First-principles data

| formula | symmetry | case | theory | remark | result |
|---|---|---|---|---|---|
| elementary step N(CH3)2* → CH3NCH2* + H* at the Co/Si-terminated (110) surface of CoSi2 | - | - | harmonic transition-state theory on RPBE//rev-vdW-DF2 | - | log10 of the forward rate constant in s⁻¹ (200 °C) 1.3; log10 of the forward rate constant in s⁻¹ (300 °C) 3.2; log10 of the forward rate constant in s⁻¹ (400 °C) 4.6; log10 of the backward rate constant in s⁻¹ (300 °C, per site at unit coverages) 2.9 |
| HfSi2 | Cmcm | free-standing 1.89 nm thick (110) film, 32 atomic layers, both faces Si-terminated and cut 0.38 Å above the next Si layer, 300 K, current along [001], by projection on atomic spheres | r²SCAN | - | share of the ballistic conductance (layer 7 from the top, Si) 1.3 %; share of the ballistic conductance (layer 8 from the top, Si) 1.1 %; share of the ballistic conductance (layer 9 from the top, Si) 1.6 %; share of the ballistic conductance (layer 10 from the top, Hf) 4.3 %; share of the ballistic conductance (layer 11 from the top, Hf) 4.3 %; share of the ballistic conductance (layer 12 from the top, Si) 0.9 % |
| amorphous In-Ga-Zn-O (In:Ga:Zn = 10:1:1) | - | O atom (bonded to 3 In and 1 Zn; 3.52 Å from the defect) at interstitial H (charge -1; as a hydroxyl; nearest metals In at 2.4 Å, In at 2.5 Å, In at 2.7 Å, In at 2.9 Å and Ga at 3.2 Å) | HSE06 on r2SCAN geometries | such values missed their lab check; a learned potential made the glass; it may ionize in a larger cell; metals trap two of the electrons, and in HSE06 such forms are almost never as stable as charge +1; includes a lasting rearrangement of the glass | quadrupole coupling C_Q of ¹⁷O -3.68 MHz |
| reaction Pt(CH3)3Cp(g) + 71/4 O3(g) → Pt(s) + 8 CO2(g) + 21/4 H2(g) + 71/4 O2(g) + 7/4 H2O(g) | - | - | optB88-vdW//rev-vdW-DF2 | this method missed its lab check, putting depositions too far uphill | electronic reaction energy -60.87 eV; reaction free energy with each gas at 1 bar (200 °C) -70.28 eV; reaction free energy with each gas at 1 bar (300 °C) -72.13 eV; reaction free energy with each gas at 1 bar (400 °C) -73.95 eV |
| amorphous In-Ga-Zn-O (In:Ga:Zn = 2:1:1) | - | O atom (bonded to 1 In and 2 Ga; to 1 In, 2 Ga and 1 Zn without the defect; 2.08 Å from the defect) at an O vacancy (charge 0; the missing O was bonded to 2 In, 1 Ga and 1 Zn; nearest metals Ga at 2.2 Å, Zn at 2.2 Å, In at 2.3 Å, In at 2.6 Å and In at 3.0 Å) | LAK on r2SCAN geometries | such values missed their lab check; a learned potential made the glass; includes a lasting rearrangement of the glass | quadrupole coupling C_Q of ¹⁷O 3.34 MHz |
| a free-standing (100) film of 6 cation layers cut from cubic (Fm-3m) HfO2 | - | with 1 H2O taken up on each face per 25 Å² cell | r2SCAN on r2SCAN+rVV10 geometries | not checked against measurements; the film left that phase as it relaxed, and what it became depends on the search; sensitive to the arrangement of H | magnitude of the difference between its faces' vacuum levels 0.00 eV |
| diamond-cubic Ge | Fd-3m | lithium interstitial (Li_i), at the measured lattice, charge +1, Td symmetry, local vibrational mode: the only one, 3-fold degenerate | r²SCAN | - | isotope shift of the harmonic wavenumber (⁶Li in place of ⁷Li at the defect's Li) 24.6 cm-1 |
| RuTi | Pm-3m | gold diffusing by the vacancy mechanism, replacing titanium, with a titanium-site vacancy as its partner | PBEsol on r2SCAN geometries | not checked against measurements; an upper bound; activation energies built on it missed their lab check | migration barrier (in all three dimensions) 2.65 eV; top of the highest hop in which the guest moves (above the lowest guest-vacancy pair) 2.65 eV |
| wurtzite Zn0.67Mg0.33O with La on 4.17% of the cation sites and compensating vacancies on 2.08% of the cation sites | - | stress-free, one quasi-random Zn29Mg16La2O48 cell | HSE06 | not checked against measurements | static permittivity perpendicular to c (at fixed strain) 7.51; static permittivity along c (at fixed strain) 9.50 |
| AlN | P63mc | ordered alloy with Be on 1 of 8 Al sites, wurtzite structure, neutral Al7BeN8 cell of symmetry P3m1, in tension along [0001], other stresses relaxed | r²SCAN | the cell distorts with no load, and only one orientation of that was followed | magnetic moment (per 16-atom cell, at 0% tensile strain) 1 μB; magnetic moment (per 16-atom cell, at 1% tensile strain) 1 μB; magnetic moment (per 16-atom cell, at 2.5% tensile strain) 1 μB; magnetic moment (per 16-atom cell, at 5% tensile strain) 1 μB; magnetic moment (per 16-atom cell, at 7.5% tensile strain) 1 μB; magnetic moment (per 16-atom cell, at 10% tensile strain) 1 μB |
| IrO2 | P42/mnm | bound S–vacancy pair, with the vacancy on the O site,, S adjacent to 3 Ir and 1 O, including the cost of creating the O vacancy, relative to gas-phase S2 and pure oxygen | PBEsol on rescaled r2SCAN geometries | not checked against measurements | solution energy (without zero-point energy) 1.68 eV; solution energy (with zero-point energy from r2SCAN) 1.75 eV |
| polar Pca2₁ phase of ZrO2 with 6.25 cat.% Y and H on 3.12% of anion sites | - | no applied stress, one quasirandom Zr30Y2O62H2 supercell, single-domain homogeneous reversal by way of the T phase (P4_2/nmc) | r²SCAN | not checked against measurements | switching barrier 40.2 meV per formula unit; energy of the reversed state relative to the start, with the dopants left in place 16.9 meV per formula unit; spontaneous polarization (half the charge switched along c) 47.3 μC/cm² |
| bare Ta(110) surface | - | ordered monolayer of the thiol C12H10S (R-SH → RS* + ½ H2, R = biphenyl-4-yl) | rev-vdW-DF2 | not checked against measurements; a small difference, which magnifies errors | reaction energy per added molecule (on going from 4.35 to 5.21 per nm², negative if favourable) -1.8 eV |
| Ru | P63/mmc | (0001) cleavage through a layer of substitutional Al on Ru sites, Al areal density 7.9 nm⁻², i.e. 1 per 2 in-plane primitive cells, uncharged cell, interlayer spacing 2.13 Å at the cut | RPBE on rescaled r2SCAN geometries | not checked against measurements; may be of another magnetic state | change in the rigid work of separation per Al atom (from the pure crystal's) -0.78 eV; peak traction (in rigid separation, estimated at r2SCAN's peak opening) 29.6 GPa; relative change in the peak traction (from the pure crystal's, estimated at r2SCAN's peak opening) -15.3 % |
| amorphous oxide of In and Zn in the atomic ratio 1:2 | - | mean spectrum of 8 random O atoms, melt-quench model no. 4, without defects, 1 eV smearing, energy calibration from the experimental ZnO peak position | r2SCAN with half a core hole | not checked against measurements; a learned potential made the glass | peak cross-section of the O K-edge absorption (the only peak) 0.95 Mb |
| monolayer Ge2SSe in the SnS structure, Ge and S on top, Ge and Se at the bottom | - | structure relaxed starting from a polar configuration | PBEsol | not checked against measurements | effective charge of a metal atom over its polar displacement 5.2 e |
| the aqueous conversion of [Zr(C4H5NO4)(OH)2(H2O)2] (distorted pentagonal bipyramidal, singlet, ligand bound by 1 amine N and 2 carboxyl O) to [Zr(C4H6NO4)(OH)3(H2O)2] (octahedral, singlet, ligand bound by 1 carboxyl O, protonated at amine N) | - | balanced by liquid water; ligand, in any protonation state: L-aspartate | PBE0-D3(BJ)/SMD//B3LYP-D4 with no outer waters | not checked against measurements | standard Gibbs energy change at 25 °C 11.5 kJ/mol |
| HfZrO4 | Pc | La on Zr's site next to Ta on Hf's site, polar orthorhombic phase, Hf and Zr in alternate (001) planes, charge 0 | r²SCAN | - | Bader charge of O (one atom 3.9 Å from the defect's centre) -1.33 e; Bader charge of O (one atom 4.2 Å from the defect's centre) -1.33 e |
| HfC | Fm-3m | gold diffusing by the vacancy mechanism, replacing carbon, with a carbon-site vacancy as its partner | optB86b-vdW on r2SCAN geometries | not checked against measurements; activation energies built on it missed their lab check | migration barrier (in all three dimensions) 3.90 eV; top of the highest hop in which the guest moves (above the lowest guest-vacancy pair) 2.57 eV |
| Mg solutes at the symmetric Σ3 (111)[1-10] tilt boundary in bcc W | - | solute in place of W, solute density per area 1.44 nm⁻² | r²SCAN | - | shortest Mg-W distance 2.91 Å; Bader charge of the Mg solute 1.58 e; expansion normal to the boundary, relative to the clean one 0.01 Å |
| dissociation of adsorbed Me-amd into CH3NC(CH3)NCH2* and H* on Cu(111) | - | Me-amd: N,N'-dimethylacetamidinate | harmonic transition-state theory on optB88-vdW//rev-vdW-DF2 | the same calculation in rev-vdW-DF2 missed its lab check on barriers | log10 of the forward rate constant in s⁻¹ (200 °C) 0.6; log10 of the forward rate constant in s⁻¹ (300 °C) 2.7; log10 of the forward rate constant in s⁻¹ (400 °C) 4.2; log10 of the backward rate constant in s⁻¹ (300 °C, per site at unit coverages) 8.1 |
| a bilayer of GaSe-type Ga2SeTe (Se-Ga-Ga-Te from the bottom) on SnSe2 in AbC AbbA stacking | - | sites lettered from the bottom, anions in capitals, strained to a common lattice | HSE06-D3(BJ) on r2SCAN+rVV10 geometries | not checked against measurements | electrostatic potential step (vacuum above minus below) 377.9 mV |
| MgF2(110) | - | ligand transfer F* + HBr → Br* + HF, which hands Br to a top Mg atom (originally bonded to 5 F), 1.58 nm² cell | ωB97M-V//r2SCAN+rVV10 | not checked against measurements | adsorption energy before reaction (negative if bound) -0.71 eV |
| CH3 on Co/Si-terminated CoSi(100) with preadsorbed acac (2.6 nm⁻²) | - | 1.56 nm² cell, acac: acetylacetonate | RPBE//rev-vdW-DF2 | the same calculation in rev-vdW-DF2 missed its lab check on clean surfaces; the clean surface's cell may differ in width | change in adsorption energy from the clean surface (positive if weaker) 0.93 eV |
| short-circuited MIM structure (insulator: wurtzite AlN(0001), electrodes: NiAl(110)) | - | 8 cation planes thick, CsCl-type NiAl strained to fit the film, abrupt single-domain model, polarized from bottom to top, with one N moved from the film's outermost layer into the electrode at the top interface, one per 42 Å², neutral cell, planes counted from the interface that the polarization points away from | r2SCAN+rVV10 | not checked against measurements; the electrode is strained by up to 6.0% | mean cation Bader charge in cation plane 1 2.39 e; mean cation Bader charge in cation plane 2 2.40 e; mean cation Bader charge in cation plane 3 2.40 e; mean cation Bader charge in cation plane 4 2.40 e; mean cation Bader charge in cation plane 5 2.40 e; mean cation Bader charge in cation plane 6 2.40 e |
| a single Rh adatom at a B step (with a triangular microfacet) of Pd(111) | - | - | transition-state theory on RPBE with PBEsol's prefactor | the same calculation in r2SCAN+rVV10 missed its lab check on barriers; the adatom is metastable, as it's lower once it enters or rearranges the surface; the slab's magnetism may be an artefact | rate per path of hopping along the step's foot (25 °C) 480000 s⁻¹; rate per path of hopping along the step's foot (100 °C) 1e+07 s⁻¹; rate per path of hopping along the step's foot (250 °C) 3.5e+08 s⁻¹; rate per path of hopping along the step's foot (400 °C) 2.4e+09 s⁻¹ |
| amorphous In-Ga-Zn-O (In:Ga:Zn = 1:4:1) | - | O atom (bonded to 2 Ga and 1 Zn; 2.67 Å from the defect) at interstitial H (charge -1; as H on metal; nearest metals Ga at 1.6 Å, Zn at 1.8 Å, Ga at 2.8 Å, Ga at 2.9 Å and In at 3.1 Å) | r²SCAN | such values missed their lab check; a learned potential made the glass; usually not the lowest form at this charge; includes a lasting rearrangement of the glass | quadrupole coupling C_Q of ¹⁷O 6.35 MHz; field-gradient asymmetry η 0.76 |
| alpha-quartz SiO2 | - | hafnium-hafnium pair (Hf_Si–Hf_Si), charge -1, spin 1/2, about C1 symmetry, nucleus: O with 1 Si at 1.58 Å and 1 Hf at 1.95 Å, 3.7 Å from the atom with the most spin | PBEsol on HSE06 geometries | - | isotropic ¹⁷O hyperfine coupling a -30.9 MHz; axial ¹⁷O hyperfine coupling b (A∥ = a + 2b) -2.83 MHz; quadrupole coupling eQVzz/h of ¹⁷O -2.81 MHz; net spin on the atom (in its Voronoi cell) 0.068 electrons |
| Ni2Si | Pnma | randomly distributed F_Ni substitutional defects, Ni-site fraction 9%, overall site fraction 6.2/100 | LDA on PBEsol geometries | many defects may have changed form on relaxing | density of states at the Fermi level 0.40 states/(eV atom) |
| pristine MgO(100) | - | F atom (bonded to Cl, and to Mg of the surface; one of 2 alike) of intact adsorbed ClF3, at a coverage of 0.71/nm² | HSE06 ΔSCF on r2SCAN+rVV10 geometries | its lab check passed, but had no case like this; at best metastable, as a reacted form is lower; less sure, as electrons probably drifted into a level that the hole pulls down | core-level F 1s binding energy (from the vacuum level of the adsorbate-free surface, calibrated to one measured line) 689.05 eV |
| Rh(CH2CHCH2)(CO)2* + O* -> Rh(CH2CHCH2)(CO)* + CO2* on Rh (100) | - | - | optB88-vdW//rev-vdW-DF2 | this method puts whole depositions too far uphill | reaction energy (each species adsorbed separately) 0.44 eV |
| transfer of one hydrogen atom from CH4* to the surface, leaving CH3*, on CoAl(110) (Al/Co-terminated, 4.4 preadsorbed AlCl/nm²) | - | 0.91 nm² surface supercell | harmonic transition-state theory on RPBE//rev-vdW-DF2 | - | log10 of the backward rate constant in s⁻¹ (300 °C, per site at unit coverages) 5.7; log10 of the reaction probability per collision from the gas (300 °C, if the layer doesn't block it) -10.3 |